PbB2Se2S2 [C2, monoclinic]; PBEsol; B0: 48 GPa
Sr3PbSe4 [P4/mmm, tetragonal]; r2SCAN; directionally averaged hole effective mass (harmonic mean): 0.239 m_e
K2Tl3InBr6 [C2, monoclinic], biaxial ε∥ = +1%, (001) plane; r2SCAN; calculated lowest direct bandgap: 2.876 eV
GaAl2P2As [I-4m2, tetragonal], biaxial ε∥ = +3%, (001) plane; r2SCAN+D3(BJ); calculated Eg: 1.54 eV
Ti3Pt [Pm-3n], at 3 GPa; PBEsol; DOS near EF (about ±0.2 eV): 1.193 states/eV per atom
Ni2PtAg3Bi6 [R-3, rhombohedral], biaxial ε∥ = +0.5%, (0001) plane; r2SCAN; cell parameter a: 7.580 Å; c: 16.90 Å; ρ_calc: 11.20 g/cm³; average nearest-neighbor distance: 2.768 Å; minimum first-shell distance around Pt: 2.838 Å; maximum distance from Pt to its first-shell neighbors: 2.853 Å
In3Ga2AlSb6 [Pmm2, orthorhombic]; r2SCAN+D3(BJ)-ATM; directionally averaged hole effective mass (harmonic mean): 0.072 m_e
ordered Cd0.5Hg0.5PbS0.5Te1.5 [Pm, monoclinic]; HSE06; ΔEf: -0.37 eV/atom
In2BP3 [I-4m2, tetragonal], biaxial ε∥ = -2.4%, (001) plane; PET-OMAD-S (machine-learned potential); volume per atom: 19.5 Å³/atom
TiRhPtIn [I-4m2, tetragonal]; HSE06; DOS near EF (about ±0.2 eV): 0.114 states/eV per atom
LuNi2Si2 [I4/mmm, tetragonal], +2% [100] uniaxial strain, lateral dimensions fixed; SOGGA; DOS near EF (about ±0.2 eV): 0.599 states/eV per atom; strain-induced change in total energy: 4.134 meV/atom; applied uniaxial stress (σ > 0 for tension): 4.840 GPa
In4AlN2P3 [R3m, rhombohedral]; LDA; volume per atom: 19.7 Å³/atom
wurtzite CdS, uniaxially strained by -1.5% along [1-100]; optB86b-vdW; min. optical phonon freq. at Γ (imag. as negative): 39.26 cm^-1
Zr2CoIr3In2 [C222, orthorhombic], biaxial ε∥ = +3%, (010) plane; HSE06; calculated Eg: 0.00 eV
CsCd2 [Imma]; LDA; DOS near EF (about ±0.2 eV): 0.722 states/eV per atom
ZnGa2SeSTe2 [P1, triclinic], -3% biaxial strain parallel to (100), zero out-of-plane strain; PBEsol; strain-induced change in total energy: 14.81 meV/atom; mean in-plane stress (negative in compression): -3.281 GPa
AlTaO4 [F-43m, cubic]; r2SCAN+D3(BJ)-ATM; ΔEf: -3.05 eV/atom
TaNb2WP4 [Pmm2, orthorhombic]; PBEsol; Debye temperature ΘD from the average sound velocity: 496.1 K
ScBC [P63/mmc]; LDA; DOS near EF (about ±0.2 eV): 0.119 states/eV per atom
NbRhAl2 [P4/mmm, tetragonal]; MS0 (remark: doubtful); average vF: 5.135 10⁵ m/s
Cs2Au2ZnHgTe4 [C222]; r2SCAN; ΔEf: -0.64 eV/atom
ZrCoSi2 [R-3m, rhombohedral]; SG4; product of resistivity and electron mean free path in the ab plane: 9.299 10⁻¹⁶ Ω m²; (ρλ)_c: 17.21 10⁻¹⁶ Ω m²
CuAu2Zn [P4mm, tetragonal]; r2SCAN+rVV10; DOS near EF (about ±0.2 eV): 0.253 states/eV per atom; average vF: 11.96 10⁵ m/s
CuAlTe2 [R3m, rhombohedral], +4.5% [1-100] uniaxial strain, lateral dimensions fixed; r2SCAN (remark: without LO-TO splitting); highest phonon wavenumber at q = 0 (without LO–TO splitting): 356 cm^-1